bare InP(110), C atom (in CH3O; bonded to 3 H and O) of the adsorbed product of the step MeOH → OMe* + H* (MeOH dissociates at a bond to H), coverage 0.68 per nm² | PBEsol ΔSCF on r2SCAN+rVV10 geometries (remark: not checked against measurements; the product may have lower forms) | C 1s ΔBE vs. C bonded to 3 H and O in MeOH gas -2.53 eV
A-La2O3, complex formed by a Hf atom occupying a La lattice site and an O self-interstitial, charge -1, C3 but nearly C3v symmetry, local vibrational mode: the highest of 4, an asymmetric Hf-O-O stretch | PBEsol at r2SCAN's lattice (remark: its lab check passed, but had no case like this; the structure may be metastable in r2SCAN) | harmonic frequency 723 cm^-1
Σ59 (553)[1-10] symmetric tilt grain boundary in rock-salt TiN | RPBE (remark: not checked against measurements) | specific grain boundary energy 2.094 J m⁻²
amorphous In-Ga oxide (In:Ga = 3:1), In atom (bonded to 6 O; to 5 O without the defect; 3.76 Å from the defect) at an O vacancy with one H 2.3 Å away (charge -1; as H on metal; the missing O was bonded to 3 In; the metals nearest to the vacant site are In at 1.3 Å, In at 2.0 Å, In at 2.5 Å, In at 3.7 Å and In at 3.8 Å) | LAK on r2SCAN geometries (remark: such values missed their lab check, which had only other elements; a learned potential made the glass; the structure isn't a minimum in HSE06; it may ionize in a larger cell; metals trap two of the electrons, and in HSE06 such forms are almost never as stable as charge +1) | quadrupole coupling constant C_Q of ¹¹⁵In -341 MHz